formula  symmetry  case  functional  remark  result
uncovered GaAs(110)  -  band of the antisymmetric deformation of CH3 bonded to N (3 modes per cell) at the reacting site after the step SiMe3(NMe2) → SiMe3* + NMe2*, 1.4 nm² per periodic cell  r2SCAN+rVV10  the product may have lower forms  intensity-weighted band centre (harmonic) 1492 cm-1; vibrational wavenumber in the harmonic approximation with hydrogen exchanged for deuterium 1071 cm-1
a-GaZnO (Ga:Zn = 1:2)  -  Zn atom (bonded to 4 O; to 5 O without the defect; 2.96 Å from the defect) at interstitial H (charge -1; as H on metal; nearest metals Zn at 1.7 Å, Ga at 1.7 Å, Zn at 2.7 Å, Zn at 3.0 Å and Zn at 3.1 Å)  r²SCAN  such values missed their lab check; a learned potential made the glass; usually not the lowest form at this charge; the sign means little, as η is near 1  ⁶⁷Zn quadrupolar coupling constant C_Q -8.1 MHz; electric field gradient asymmetry parameter 0.95
S on N's site with added H near the interface of Al2O3 on GaN(0001)  -  Al2O3/GaN interface 1, gallium-polar (0001) orientation of the GaN, 4.1 Å into the GaN  HISS  one site in one model; shallow levels aren't counted; its depth differs with its charge  charge state with minimum formation energy at the GaN VBM 2 e; favored charge state under n-type-limit conditions, EF = EC of GaN 0.00 e
gaseous HfCp2H2  -  name: bis(cyclopentadienyl)dihydridohafnium  G0W0@ωB97X-D3(BJ)//ωB97X-D3(BJ)  not checked against measurements  ionisation energy of occupied level 1, counted from the highest, degenerate levels grouped 9.0 eV; ionisation energy of occupied level 2, counted from the highest, degenerate levels grouped 9.0 eV; ionisation energy of occupied level 3, counted from the highest, degenerate levels grouped 9.4 eV; ionisation energy of occupied level 4, counted from the highest, degenerate levels grouped 9.4 eV; ionisation energy of occupied level 5, counted from the highest, degenerate levels grouped 9.5 eV; ionisation energy of occupied level 6, counted from the highest, degenerate levels grouped 9.7 eV
pseudomorphic Al0.25Ga0.75N on GaN(0001)  -  interstitial H (charge +1; 5.0 Å into the GaN from the interface at the Ga face (0001) of GaN; nearest its centre are H at 0.0 Å, N at 1.0 Å and Ga at 1.9 Å) in a stack  PBEsol on HSE06 geometries  atoms' shifts narrowly missed their lab check; one small model of the interface; the alloy is an ordered stand-in  defect-induced initial-state N 1s CLS of a single atom at 1.0 Å from the centre of the defect 0.70 eV; defect-induced initial-state Ga 2p CLS of a single atom at 1.9 Å from the centre of the defect 1.20 eV; average initial-state Ga 2p BE shift due to the defect for 3 atoms 2.4 Å from its center 0.36 eV; average initial-state N 1s BE shift due to the defect for 3 atoms 2.7 Å from its center 0.54 eV; average initial-state N 1s BE shift due to the defect for 6 atoms 3.3 Å from its center 0.30 eV; average initial-state Ga 2p BE shift due to the defect for 2 atoms 3.4 Å from its center 0.33 eV
HfS2 (P-3m1) with P on 1.04% of the S sites (3.1×10²⁰ cm⁻³)  -  bulk layered crystal, periodic array of neutral dopants, at the undoped r2SCAN+rVV10 lattice, no spin-orbit coupling  LAK on r2SCAN+rVV10 geometries  not checked against measurements; other states lie between the host-like edges  computed change in Eg with doping (host-like valence edge to host-like conduction edge) 0.001 eV
O on C's site near the interface of SiO2 on the polar faces of 4H-SiC  -  3.6 Å into the 4H-SiC from interface 2, the C face, (000-1), of 4H-SiC against SiO2, at a site bonded to 4 Si  HSE  one site in one model; a metastable level; this method missed its lab check  optical transition level for charge +2 → +1 above EV of 4H-SiC 2.03 eV; energy gained by relaxing the defect in charge state +1 from the geometry of charge state +2 0.43 eV; optical transition level for charge +1 → +2 above EV of 4H-SiC 0.97 eV; energy gained by relaxing the defect in charge state +2 from the geometry of charge state +1 0.62 eV; mass-weighted atomic displacement on charge capture or emission, ΔQ (+2/+1) 1.4 amu^½ Å
a-InGaO (In:Ga = 1:2)  -  O atom (neighbours Ga at 1.82 Å (which has 3 O), Ga at 1.89 Å (5 O), In at 2.10 Å (6 O); 2.7 Å from the defect) at an O vacancy (charge 0; the missing O was bonded to 3 Ga; nearest metals Ga at 1.4 Å, Ga at 1.6 Å, Ga at 2.3 Å, In at 3.2 Å and In at 3.7 Å)  HSE06 ΔSCF on r2SCAN geometries  not checked against measurements; a learned potential made the glass; includes a lasting rearrangement of the glass  O 1s core-level binding energy shift relative to the O average in the defect-free film -0.92 eV
magnesium zinc selenide (MgZn3Se4)  P-43m, cubic  Cr_i center, chemically ordered alloy  HSE  a lower state may be missing; a further charge may be stable; this method missed its lab check  highest stable charge q 2 e; lowest stable charge state 0.00 e
3C-CSi  -  Si_i center, 3C polytype, charge +3, spin 1/2, about C3v symmetry, nucleus: Si with 4 C at 1.81 to 2.00 Å and 1 Si at 2.38 Å, 2.38 Å from the atom with the most spin, mean of 3 alike  r2SCAN on HSE06 geometries  the cell is far too small for this state; the isotropic part lacks core polarization  ²⁹Si isotropic hf coupling (Axx + Ayy + Azz)/3 -2.29 MHz; ²⁹Si anisotropic hyperfine parameter b (with A∥ = a + 2b) -0.45 MHz
the gas-phase ligand exchange RuHF4 + SiH4 → RuH2F3 + SiH3F  -  -  CCSD(T)//ωB97X-D3(BJ)  not checked against measurements; its basis overbinds saddles with such heavy atoms, so the barrier is probably too low  quartet-path enthalpy barrier at 298 K measured from the separated reactants 47.5 kJ mol⁻¹
shorted HfO2-based FeCAP (Pca21 phase, (001) orientation) with CoSi2(001) electrodes terminated by silicon  -  thickness = 8 cation planes, misfit strain applied to the fluorite-type CoSi2 electrodes, abrupt interfaces and a single domain assumed, polarization w.r.t. nonpolar cubic fluorite  LDA on r2SCAN+rVV10 geometries  the same calculation in r2SCAN+rVV10 missed its lab check; the electrode is strained by up to 5.6%; includes any change in the interface's bonding  ΔφBn on switching P from pointing toward the electrode to pointing away from it -0.01 eV